First-principles data

DFT (r2SCAN) gives Zr3SnC [Cmcm] an interband ε2 (3 eV) of 13 and an interband ε2 (5 eV) of 9.2.
DFT (r2SCAN) predicts that PdPt4Au2 [Cmmm] has an absorption of a small sphere in water (400 to 700 nm) of 15 μm²/μm³ and an absorption of a small sphere in water (700 to 1350 nm) of 2.6 μm²/μm³.
r2SCAN+rVV10 predicts that ikunolite (Bi4S3) [R-3m] has a states at the Fermi level of 0.12 per eV per atom.
DFT (r2SCAN) predicts that DyRhIn5 [P4/mmm] has an electrons per atom (filled shells, Dy 5d) of 2.5, a band centre from the Fermi level (filled shells, Dy 5d) of -2.50 eV, an electrons per atom (filled shells, Rh 4d) of 8.5, a band centre from the Fermi level (filled shells, Rh 4d) of -2.58 eV, an electrons per atom (filled shells, In 5s) of 1.1 and a band centre from the Fermi level (filled shells, In 5s) of -5.98 eV.